When GeSi2 [I-4m2] (+2% strain along the [001] axis, no transverse cell relaxation) is calculated with HSE06@PBE, the calculated bandgap energy is 1.08 eV.

When TaMoC2 [P-3m1] is calculated with DFT (LDA), the calculated bandgap energy is 0.00 eV.

We ran DFT-PBE on copper gallium sulfide [Pmn21] and found that its calculated bandgap energy is 0.00 eV. As measured, CuGaS2 (chalcopyrite, I-42d) has a band gap of 2.38 eV (298 K).

We ran DFT-PBE on cubic perovskite barium stannate (remark: doubtful) and found that its calculated bandgap energy is 0.33 eV. Measurements on it find a band gap of 3.0 eV.